Calculated properties

Ru₄SrBaGe₂AsP [Amm2]; PET-OMAD-S (machine-learned potential); shear modulus (Hill average): 56.17 GPa; Young's modulus (Hill average): 137.0 GPa; highest zone-centre vibration of the computed cell: 379.0 cm⁻¹; energy of mixing from Sr2Ru4Ge2AsP and Ba2Ru4Ge2AsP in the Amm2 structure: 11.58 meV/atom; Poisson's ratio (Hill average): 0.220; longitudinal speed of sound in a polycrystal: 4.526 km/s
MgSnP2O8 [C2/m]; r2SCAN meta-GGA; formation energy: -2.43 eV per atom
Y₂Ag [P4/mmm], at the lattice parameters of MgY₂; r2SCAN meta-GGA; resistivity times mean free path, ρλ (along c): 32.48 10⁻¹⁶ Ω m²
CuAgSb₂ [Amm2]; HISS+SOC; density of states within about 0.2 eV of the Fermi level: 0.307 states/eV per atom; mean Fermi velocity: 8.021 10⁵ m/s